DFT results

compound; space group; case; observed; theory; computed E_gap [eV]
tantalum ruthenium arsenide TaRuAs; F-43m, No. 216; at the lattice parameters of VRuAs; -; HSE12s; 1.20
Al2NP; Pmc21, No. 26; [010] axis strained uniaxially by -3%; -; B3LYP; 2.19
fluorite-type nickel disilicide; -; ε_biax = -2.25% in the (110) plane, all other strains zero; -; r2SCAN+rVV10; 0.00
rhombohedral barium titanium oxide; -; at p = 10 GPa; BaTiO3 (phase not stated) at ambient pressure: band gap 3.41 eV (polycrystal, thermal gap extrapolated to 0 K from high-temperature redox enthalpies, high-temperature equilibrium conductivity); SCAN0; 4.40
BaY2O4; Fd-3m; +0.75% biaxial strain in the (110) plane; -; revM11; 9.82
Cu3AgSi2Se6; P1; -; -; hybrid DFT (HSE06); 1.65
tetragonal scheelite bismuth orthovanadate; I41/a, No. 88; +1.5% equibiaxial strain in (110); -; optB88-vdW; 2.25
Pd2PtSn intermetallic; P4/mmm, No. 123; -; -; vdW-DF2; 0.00
aluminum monophosphide; P42/mnm, No. 136; +1.5% equibiaxial strain in (100); unstrained AlP (cubic, F-43m): band gap 2.4 eV (298 K); RS-DDH; 2.35
palladium indium fluoride Pd2InF8; C2/m, No. 12; -; -; hybrid DFT (HSE06); 0.00
Sc2Au4ZnGa intermetallic; P4/mmm, No. 123; -; -; hybrid DFT (HSE06); 0.00
Sn2Ge3SeTe4; R3m, No. 160; -2.4% equibiaxial strain in (11-20); -; revPBE0+SOC; 0.58